{"formula": "BaNa₂Y", "sg": "P4/mmm, no. 123", "xc": "DFT-PBEsol", "remark": "doubtful", "mean Fermi velocity [10⁵ m/s]": 2.296}
{"formula": "PtCuAl₂", "sg": "P6̄m2, no. 187", "xc": "hybrid DFT (HSE06)", "remark": "doubtful", "mean Fermi velocity [10⁵ m/s]": 9.335}
{"formula": "LaNi2Ga", "sg": "R-3m", "case": "on the lattice of LaNi2Si", "xc": "HISS", "mean Fermi velocity [10⁵ m/s]": 5.039}
{"formula": "Ag₃Si", "sg": "Cmmm, no. 65", "xc": "WC", "remark": "doubtful", "mean Fermi velocity [10⁵ m/s]": 9.178}
{"formula": "MgAu₂Sn", "sg": "P4/mmm, no. 123", "xc": "DFT-PBEsol", "remark": "doubtful", "mean Fermi velocity [10⁵ m/s]": 11.54}
{"formula": "Ir₃Ru", "sg": "Pm3̄m, no. 221", "xc": "DFT (r2SCAN)", "remark": "doubtful", "mean Fermi velocity [10⁵ m/s]": 6.657}
{"formula": "HfGe", "sg": "Cmcm, no. 63", "xc": "optB88-vdW", "remark": "doubtful", "mean Fermi velocity [10⁵ m/s]": 4.288}
{"formula": "ordered YIn₀.₅Ga₀.₅", "sg": "Amm2, no. 38", "xc": "r²SCAN+rVV10", "remark": "doubtful", "mean Fermi velocity [10⁵ m/s]": 3.075}
{"formula": "ZrS", "sg": "P4/nmm, no. 129", "xc": "DFT (r2SCAN)", "remark": "doubtful", "mean Fermi velocity [10⁵ m/s]": 4.747}
{"formula": "Ru₂RhNi", "sg": "P2/m, no. 10", "xc": "r²SCAN+rVV10", "mean Fermi velocity [10⁵ m/s]": 3.724, "Drude plasma energy (mean over directions) [eV]": 7.555, "resistivity times mean free path, ρλ (mean over directions) [10⁻¹⁶ Ω m²]": 4.607}
{"formula": "ordered In₀.₅Ga₀.₅Te", "sg": "P4/mmm, no. 123", "case": "at 6 GPa", "xc": "DFT (r2SCAN)", "remark": "doubtful", "mean Fermi velocity [10⁵ m/s]": 8.309}
{"formula": "SrLiCu₂", "sg": "R3̄m, no. 166", "xc": "DFT (r2SCAN)", "mean Fermi velocity [10⁵ m/s]": 6.218, "Drude plasma energy (mean over directions) [eV]": 4.606, "Drude plasma energy (in the basal plane) [eV]": 5.061, "Drude plasma energy (along c) [eV]": 3.525, "resistivity times mean free path, ρλ (mean over directions) [10⁻¹⁶ Ω m²]": 17.49, "resistivity times mean free path, ρλ (in the basal plane) [10⁻¹⁶ Ω m²]": 15.06}
{"formula": "HfZr₂Pd", "sg": "P4/mmm, no. 123", "xc": "DFT-PBEsol", "remark": "doubtful", "mean Fermi velocity [10⁵ m/s]": 3.332}
{"formula": "Ti₂MoAu", "sg": "Fm3̄m, no. 225", "xc": "DFT-PBEsol", "mean Fermi velocity [10⁵ m/s]": 3.169, "shear modulus (Hill average) [GPa]": 64.57, "Young's modulus (Hill average) [GPa]": 173.5, "elastic constant C11 [GPa]": 258.6, "elastic constant C12 [GPa]": 147.9, "elastic constant C44 [GPa]": 71.60}
{"formula": "TiTaNbRh", "sg": "F4̄3m, no. 216", "xc": "DFT (LDA)", "remark": "doubtful", "mean Fermi velocity [10⁵ m/s]": 3.239}
{"formula": "CaCu", "sg": "R3̄m, no. 166", "xc": "rev-vdW-DF2", "remark": "doubtful", "mean Fermi velocity [10⁵ m/s]": 4.882}
{"formula": "V2MoCu", "sg": "Fm-3m", "xc": "DFT (r2SCAN)", "remark": "doubtful", "mean Fermi velocity [10⁵ m/s]": 2.372}
{"formula": "Au₂Sn", "sg": "I4/mmm, no. 139", "xc": "DFT-PBEsol", "remark": "doubtful", "mean Fermi velocity [10⁵ m/s]": 10.81}
{"formula": "Sr₂PtZn", "sg": "P4/mmm, no. 123", "xc": "MS-B86bl", "remark": "doubtful", "mean Fermi velocity [10⁵ m/s]": 5.533}
{"formula": "TiCuZnCd", "sg": "Pmmm, no. 47", "xc": "rSCAN", "remark": "doubtful", "mean Fermi velocity [10⁵ m/s]": 3.449}
{"formula": "LaIr", "sg": "R3̄m, no. 166", "xc": "HSEsol", "remark": "doubtful", "mean Fermi velocity [10⁵ m/s]": 2.942}
{"formula": "Y₂CuIn", "sg": "P4/mmm, no. 123", "xc": "hybrid DFT (HSE06)", "remark": "doubtful", "mean Fermi velocity [10⁵ m/s]": 5.507}
{"formula": "TaW2Ru", "sg": "F-43m", "xc": "DFT (LDA)", "remark": "doubtful", "mean Fermi velocity [10⁵ m/s]": 4.189}
{"formula": "hexagonal close-packed Rh", "case": "at 4 GPa", "xc": "DFT-PBEsol", "remark": "doubtful", "mean Fermi velocity [10⁵ m/s]": 3.973}
{"formula": "Sr₂AgMg", "sg": "P4/mmm, no. 123", "xc": "SG4", "remark": "doubtful", "mean Fermi velocity [10⁵ m/s]": 4.039}
{"formula": "CaSn₂As", "sg": "P4/mmm, no. 123", "xc": "DFT-PBEsol", "remark": "doubtful", "mean Fermi velocity [10⁵ m/s]": 7.760}
{"formula": "Ba3Ca", "sg": "Cmmm", "xc": "DFT (LDA)", "remark": "doubtful", "mean Fermi velocity [10⁵ m/s]": 2.718}
{"formula": "HfTaSi2", "sg": "P4/mmm", "case": "on the lattice of HfTaAl2", "xc": "OFR2", "remark": "doubtful", "mean Fermi velocity [10⁵ m/s]": 5.055}
{"formula": "Cu₂IrAg", "sg": "P4/mmm, no. 123", "xc": "DFT (r2SCAN)", "remark": "doubtful", "mean Fermi velocity [10⁵ m/s]": 4.881}
{"formula": "ZrPb", "sg": "Cmcm, no. 63", "xc": "DFT (LDA)", "remark": "doubtful", "mean Fermi velocity [10⁵ m/s]": 3.307}
{"formula": "IrPt₃", "sg": "Pm3̄m, no. 221", "xc": "DFT-PBEsol", "remark": "doubtful", "mean Fermi velocity [10⁵ m/s]": 3.588}
{"formula": "LuLaC₂", "sg": "R3̄m, no. 166", "case": "on the lattice of LuLaO2", "xc": "vdW-DF-C09", "remark": "doubtful", "mean Fermi velocity [10⁵ m/s]": 2.634}